DFT results

rev-vdW-DF2//r2SCAN+rVV10 gives AlMe2Cl adsorbed on chlorinated rutile TiO2(110), with 2.6 terminal Cl and 2.6 bridging Cl per nm² (coverage 0.87 per nm², intact) (remark: not checked against measurements; depends on the slab's thickness; counts from the monomer, though the vapour can be largely dimers; at best metastable, as a reacted form is lower in r2SCAN+rVV10) an adsorption energy (negative if bound) of -1.45 eV.